DFT results

formula  space group  case  functional  remark  result
ordered NbPtS$_2$Te$_{0.5}$Se$_{1.5}$  P1  -  GAM  -  average DOS within approximately ±0.4 eV of the Fermi level 0.495 states/eV per atom
Fe$_3$CoPd$_2$Ni$_6$  Pm  -  HSEsol  -  average DOS within approximately ±0.4 eV of the Fermi level 0.232 states/eV per atom; spin polarisation in the vicinity of the Fermi level -15.59 %; largest on-site spin moment 3.553 μB
Yb$_3$InC  Pm$\bar{3}$m  N$_{\mathrm{C}}$, 1 in 7  r2SCAN+rVV10  -  average DOS within approximately ±0.4 eV of the Fermi level 5.557 states/eV per atom
TiTa$_2$Nb$_5$C$_4$  P3m1  -  HISS  -  average DOS within approximately ±0.4 eV of the Fermi level 0.278 states/eV per atom
Sr$_2$NiH$_5$  I4mm  v$_{\mathrm{Sr}}^{0}$, 32-atom cell  HSE06  doubtful: a missing or small moment may come from starting with too little spin, or none  average DOS within approximately ±0.4 eV of the Fermi level 0.167 states/eV per atom
Sc$_2$Ni$_4$GaGe$_3$  P$\bar{4}$m2  Cd$_{\mathrm{Ga}}$, 1 in 4  PBEsol  -  average DOS within approximately ±0.4 eV of the Fermi level 0.643 states/eV per atom
Sc$_2$PdGa$_3$  P6$_3$/mmc  -  LDA  -  average DOS within approximately ±0.4 eV of the Fermi level 0.792 states/eV per atom
ZrGa2-type TiAl$_2$  -  Ru$_{\mathrm{Al}}$ (site 1 of 3), 4.17% Ru  HSE06  -  average DOS within approximately ±0.4 eV of the Fermi level 0.393 states/eV per atom
Ca$_2$Cu$_4$Ga$_3$Si  P$\bar{4}$m2  -  PBEsol  -  average DOS within approximately ±0.4 eV of the Fermi level 0.404 states/eV per atom
BaLaZn$_2$Si$_2$  P$\bar{3}$m1  Rb$_{\mathrm{Ba}}$, 11.1% Rb  HISS  -  average DOS within approximately ±0.4 eV of the Fermi level 0.359 states/eV per atom
Ta$_4$B$_3$Sn  P6$_3$/mmc  v$_{\mathrm{B}}^{0}$ (site 2 of 2), 48-atom cell  HSE03  -  average DOS within approximately ±0.4 eV of the Fermi level 0.252 states/eV per atom
WRuIr$_2$O$_8$  Cmm2  -  PBEsol  -  average DOS within approximately ±0.4 eV of the Fermi level 0.500 states/eV per atom